First-principles data

Co [P6₃/mmc, hexagonal], isolated 0.79 nm thick (0001) slab, 4 atomic layers thick, top surface covered by an ordered oxygen overlayer at 9.6 atoms nm⁻², T = 300 K, current ∥ [112̄0] | PBEsol (remark: not checked against measurements; for the clean film: a lower magnetic state may have been missed) | fraction of the adsorbate-free film's ballistic conductance along the same lattice direction 0.752
NbAs [I4₁md, tetragonal], isolated 0.69 nm thick (100) slab, 4 atomic layers thick, top surface covered by an ordered fluorine overlayer at 2.4 atoms nm⁻², T = 300 K, current ∥ [010] | PBEsol on rescaled r2SCAN geometries (remark: not checked against measurements; a slightly lower magnetic state may exist; for the clean film: a slightly lower magnetic state may exist) | fraction of the adsorbate-free film's ballistic conductance along the same lattice direction 0.716
CuAl₂ [I4/mcm, tetragonal], isolated 1.12 nm thick (101) slab, 18-atomic-layer slab, both surfaces Al-terminated, unrelaxed spacing of 0.34 Å to the subsurface Cu layer, ordered N adlayer (4.3 atoms/nm²) on the top surface, T = 300 K, transport along [010] | PBEsol on rescaled r2SCAN geometries (remark: not checked against measurements; partly reconstructed from the ideal cut; for the clean film: partly reconstructed from the ideal cut) | fraction of the adsorbate-free film's ballistic conductance along the same lattice direction 0.751